an O vacancy with added S near the interface of SiO2 on Si(001) (model 2), 0.8 Å into the Si from interface 1 / HSE06 hybrid DFT (remark: one site in one model; not checked against measurements) / sulfur binding energy (positive when bound, relative to the free atom) for a charge-conserving reaction at q = 0 3.89 eV / energy required to remove S as a free atom with E<sub>F</sub> at the top of the Si valence band 3.89 eV / S detachment energy to a free atom (electron chemical potential at Si midgap, positive if bound) 3.89 eV / sulfur binding energy referenced to the free atom for a Fermi level at the silicon conduction band edge (positive when bound) 3.89 eV
near-interface Si dangling bond (three Si–C back bonds) in polar-face 4H-SiC/SiO<sub>2</sub> after S addition, d = 0.8 Å into 4H-SiC, interface 1: SiO<sub>2</sub>/Si-face 4H-SiC(0001) / HSE06 hybrid DFT (remark: one site in one model; the site was built around H, so may be tight; a lower structure may be missing; the passivant also bonds to other atoms; its rebonding leaves an atom further out short of a bond; not checked against measurements) / sulfur binding energy (positive when bound, relative to the free atom) for a charge-conserving reaction at q = 0 2.51 eV